Computed values

According to PBE0-D3(BJ)/SMD//B3LYP-D4, the wet-etch step in which HF in water breaks the Ge-O bond of the GeO cluster model Ge(OH)-OGeOH (associative pathway, 3 additional explicit waters, etchant concentration 1 mol/L) (remark: this method missed its lab check; rough, as its top isn't a saddle) has a Gibbs energy barrier at 25 °C (largest rise from the reactants or any minimum reached first) of 27.5 kJ/mol and a log10 of the Eyring rate per bond in s⁻¹ (25 °C, 1 mol/L of etchant) of 8.0. According to PBEsol, a single Fe atom adsorbed on Pt(111) (remark: the same calculation in r2SCAN+rVV10 missed its lab check on barriers) has a hopping diffusion barrier in the easiest direction of 0.225 eV. According to r2SCAN, diffusion of the interstitial F in bulk tetragonal MoSi2 (remark: this method missed its lab check) has a migration barrier of 0.47 eV. According to r2SCAN, Si on Zr's site next to a vacancy of O in monoclinic ZrO2 (P21/c) (charge 0, on the O site with 3 Zr at 2.05 to 2.16 Å, atom: O with 1 Si at 1.69 Å and 2 Zr at 2.14 to 2.22 Å, 1.7 Å from the defect) has a Bader charge of O (ground state) of -1.49 e and a change in the Bader charge of O (from the perfect crystal) of -0.19 e. At the HSE06 level, a substitutional B atom next to a substitutional Au atom in diamond cubic Si (Fd-3m) (most favourable atomic arrangement for each defect charge) (remark: the spin is unsure) shows a lowest principal value of the elastic dipole (positive if it expands the crystal) (charge 0) of -15.1 eV, a middle principal value of the elastic dipole (positive if it expands the crystal) (charge 0) of -14.3 eV and a highest principal value of the elastic dipole (positive if it expands the crystal) (charge 0) of 0.6 eV. At the r2SCAN+rVV10//rev-vdW-DF2 level, the formation of Al(CH3)2* and H* from AlH(CH3)2* on the Al/Sc-terminated Al3Sc(111) slab with Br preadsorbed at an areal density of 8.6 nm⁻² (1.16 nm² of surface per periodic cell) (remark: the same calculation in rev-vdW-DF2 missed its lab check on clean surfaces' barriers; the saddle has no imaginary mode on a rigid slab; it binds differently on the clean surface) shows an energy of the transition state less that on the clean surface, both relative to the gas of 0.88 eV. At the r2SCAN level, an O atom (bonded to 1 In and 2 Ga; 2.81 Å from the defect) at an O vacancy with one H 2.6 Å away (charge -1; as H on metal; the missing O was bonded to 1 In, 1 Ga and 1 Zn; the metals nearest to the vacant site are In at 1.5 Å, Ga at 1.6 Å, Ga at 2.6 Å, Ga at 3.5 Å and Ga at 3.6 Å) in amorphous-phase InGaZnO4 (remark: not checked against measurements; a learned potential made the glass; the structure isn't a minimum in HSE06; metals trap two of the electrons, and in HSE06 such forms are almost never as stable as charge +1; without the cell's charged background, about 0.2 eV higher per unit of positive charge; with the core hole its sign may differ) shows an initial-state O 1s binding-energy shift (relative to its element's mean in the defect-free film) of -0.18 eV and an initial-state O 1s binding-energy shift (relative to the same atom without the defect) of -0.07 eV. At the HSE06 + transition-state theory with r2SCAN prefactors level, the V_O-2H complex in a-InGaZnO with In:Ga:Zn = 2:1:1 (site mean) (remark: a learned potential made the glass; not checked against measurements; a larger cell would probably lower r2SCAN's barrier at some sites) shows a log10 of the lowest-barrier hop's rate per second (charge 0, from two H on metals to H2, at 250 °C) of 0.6. At the rev-vdW-DF2 level, the reaction AlH(CH3)2* → Al(CH3)2* + H* on Al-terminated RuAl(100) precovered with 1.9 chd per nm² (1.61 nm² cell, chd: 1,3-cyclohexadiene) (remark: this method missed its lab check on clean surfaces' barriers; the program warned about an electronic state) shows an activation barrier from the adsorbed reactant of 1.04 eV, a reverse activation barrier from the separately adsorbed products of 0.43 eV and an energy of the transition state relative to the gas-phase reactant of -1.02 eV. According to r2SCAN molecular dynamics, one impact of a neutral 5 eV H atom on amorphous SiO2 with 4.1 Si-CH3 per nm² (perpendicular incidence, aimed 0.1 Å off the highest Si atom, path 1.28 Å from H (1.7 Å above the top) and 1.40 Å from C (0.8 Å above the top), substrate at 0 K, depths from the host's highest atom, positive downward, negative above) (remark: one trajectory, not a mean; a learned potential made the glass) has a distance from the projectile to its nearest atom (at 0.3 fs) of 2.84 Å, a distance from the projectile to its nearest atom (at 2.3 fs) of 2.30 Å, a distance from the projectile to its nearest atom (at 4.4 fs) of 1.81 Å, a distance from the projectile to its nearest atom (at 6.4 fs) of 1.45 Å, a distance from the projectile to its nearest atom (at 8.5 fs) of 1.34 Å and a distance from the projectile to its nearest atom (at 10.7 fs) of 1.58 Å. At the CCSD(T)//ωB97X-D3(BJ) level, the gas-phase conversion of W(OH)3F3 to W(OH)4F2 via protonolysis by H2O with release of HF (remark: the same calculation in ωB97M-V missed its lab check on activation energies; its basis overbinds saddles with such heavy atoms, so the barrier is probably too low) shows an activation enthalpy at 298 K (from separated reactants, singlet path) of 50.9 kJ/mol. At the rev-vdW-DF2 level, HI adsorbed on Ir(111) with an I precoverage of 5.8 nm⁻² (1.03 nm² of surface per periodic cell) (remark: this method missed its lab check on clean surfaces) shows an adsorption energy (negative if bound) of -0.82 eV. At the r2SCAN+rVV10 level, Nb(110) slab, initially bare, with F surface coverage of 3.3 atoms per square nanometre (simulation cell with a 0.92 nm² cross-section parallel to the surface) (remark: this method missed its lab check on level shifts) shows a work function of 4.47 eV and a change in work function from the unmodified surface of -0.22 eV. At the r2SCAN level, a Cu-for-Si substitution in zinc blende Si0.5Ge0.5 (alloy with ordered site occupancy, spin-only moment 1 μ_B at charge state -2, 0 μ_B at charge state -3) (remark: one charge would lose its carrier to a band; from an extrapolated curve; such barriers missed their lab check, and real ones can be far lower) shows a classical capture barrier from the configuration-coordinate curves (electron capture at charge -2) of 0.10 eV. According to binary-encounter-Bethe (BEB) theory on G0W0 levels//ωB97X-D3(BJ), gaseous RhOI2 (name: diiodooxorhodium) (remark: not checked against measurements) has an electron-impact ionization rate coefficient (Maxwellian electrons, kT = 2 eV) of 7.4e-16 m³/s, an electron-impact ionization rate coefficient (Maxwellian electrons, kT = 3 eV) of 5.5e-15 m³/s, an electron-impact ionization rate coefficient (Maxwellian electrons, kT = 5 eV) of 3.1e-14 m³/s and an electron-impact ionization rate coefficient (Maxwellian electrons, kT = 10 eV) of 1.4e-13 m³/s. According to HSE06 on r2SCAN geometries, an O atom (bonded to 2 In and 2 Zn at 1.90 to 2.19 Å) in amorphous In-Zn-O with In:Zn = 1:1 (sample 5, generated by quenching, no defect introduced) (remark: such values missed their lab check; a learned potential made the glass) has a quadrupole coupling C_Q of ¹⁷O of 1.86 MHz. According to r2SCAN molecular dynamics, the recoil ejection of Cl from the surface of surface obtained by adding 1.2 Cl atoms per nm² to bare Al(111) (primary knock-on atom Cl in the topmost position, 1 Cl–Al bond to the slab, directed along the normal toward vacuum, 0.83 nm² cell, 0 K) (remark: not checked against measurements; the fragment may still share charge with the slab where its flight was stopped) has an outward kinetic energy left to the Cl once it has escaped (estimated after a recoil of 4.799 eV) of 0.38 eV. According to rev-vdW-DF2, the reaction Si2H6* → 2 SiH3* on Si-terminated NiSi2(111) precovered with 15.6 Ni per nm² (1.15 nm² cell) (remark: the surface itself rearranges) has a Si-Si distance in the transition state (breaking bond) of 2.99 Å, a magnitude of the transition state's imaginary frequency (rigid slab) of 158 cm-1, a net Bader charge on the adsorbate in the transition state of 0.39 e and a zero-point correction to the forward barrier of -0.07 eV. At the HISS level, oxygen vacancy near the a-Al2O3/a-SiO2 interface (depth in a-SiO2 = 1.7 Å, relative to interface 1) (remark: one site in one model; the same calculation in HSE06 missed its lab check) shows a transition level above valence band of amorphous Al2O3 (+2/0) of 3.37 eV. At the HSE06 level, a Pb-for-Mg substitution in rutile MgF2 shows a highest stable charge of 2 e. According to PBEsol on HSE06 geometries, a La-for-Hf substitution next to an Al-for-Zr substitution in ordered Hf0.5Zr0.5O2 (Pc) (polar orthorhombic phase, Hf and Zr in alternate (001) planes, charge -1, spin 1/2, about C1 symmetry, nucleus: Al with 5 O at 1.84 to 1.99 Å, part of the defect, 1.88 Å from the atom with the most spin) (remark: this charge is never the stable one) has a quadrupole coupling eQVzz/h of ²⁷Al of 3.70 MHz and a net spin on the atom (in its Voronoi cell) of -0.003 electrons. According to RPBE//rev-vdW-DF2, atomic Cl adsorbed on Ni-terminated δ-Ni2Si(100) (axes b < a < c) precovered with 5.7 SiCl per nm² (1.05 nm² cell) (remark: the same calculation in rev-vdW-DF2 missed its lab check on clean surfaces; the layer rearranges into a higher form than its reference, and a lower one may exist) has an adsorption energy (negative if bound) of -2.73 eV and a change in adsorption energy from the clean surface (positive if weaker) of 0.35 eV. According to HSE06 on r2SCAN geometries, an O atom (bonded to 1 Ga and 2 Zn; 2.84 Å from the defect) at an O vacancy holding one H (charge +1; as H on metal; the missing O was bonded to 2 Ga and 1 Zn; nearest metals Ga at 2.1 Å, Zn at 2.3 Å, Ga at 2.4 Å, Ga at 3.0 Å and Zn at 3.2 Å) in amorphous Ga-Zn oxide (Ga:Zn = 1:2) (remark: such values missed their lab check; a learned potential made the glass; includes a lasting rearrangement of the glass) has a quadrupole coupling C_Q of ¹⁷O of 4.61 MHz. According to CCSD(T)//ωB97X-D3(BJ), the gas-phase conversion of B(CH3)(OH)2 to B(OH)3 via protonolysis by H2O with release of CH4 has a reaction enthalpy at 298 K of -119.6 kJ/mol.